First-principles data

With DFT (r2SCAN), we obtain for AgPt6Sb (Fm-3m) a total DOS at the Fermi energy calculated with SOC of 0.67 per eV per atom.
With DFT (r2SCAN), we obtain for Sr3PdPt8 (R-3m) a total DOS at the Fermi energy calculated with SOC of 0.61 per eV per atom.
With DFT (r2SCAN), we obtain for SnHgEu (P63mc) a total DOS at the Fermi energy calculated with SOC of 0.18 per eV per atom.
Calculations on Am2SrSe4 (I-42d) with r2SCAN+rVV10 yield a total DOS at the Fermi energy calculated with SOC of 1.00 per eV per atom.
With DFT (r2SCAN), we obtain for Al2IrLi (Fm-3m) a total DOS at the Fermi energy calculated with SOC of 0.38 per eV per atom and a spin-orbit-corrected cohesive energy E_coh of 4.56 eV per atom.
Calculations on Ti4WBi2 (I4/mcm) with DFT (r2SCAN) yield a total DOS at the Fermi energy calculated with SOC of 0.44 per eV per atom.
Calculations on SnCuSbTe3 (P21/m) with r2SCAN+rVV10 yield a total DOS at the Fermi energy calculated with SOC of 0.26 per eV per atom.
With r2SCAN+rVV10, we obtain for CaSbTe2 (P4/mmm) a total DOS at the Fermi energy calculated with SOC of 0.34 per eV per atom.
With DFT (r2SCAN), we obtain for Hf2PtN (Cmcm) a total DOS at the Fermi energy calculated with SOC of 0.59 per eV per atom and a spin-orbit-corrected cohesive energy E_coh of 6.94 eV per atom.
With DFT (r2SCAN), we obtain for InPu2F8 (Cm) a total DOS at the Fermi energy calculated with SOC of 0.80 per eV per atom.
Calculations on AlPt12Hf3 (P4/mmm) with DFT (r2SCAN) yield a total DOS at the Fermi energy calculated with SOC of 0.29 per eV per atom and a spin-orbit-corrected cohesive energy E_coh of 6.24 eV per atom.
With DFT (r2SCAN), we obtain for Al2Pt2PdLa (P-3m1) a total DOS at the Fermi energy calculated with SOC of 0.42 per eV per atom.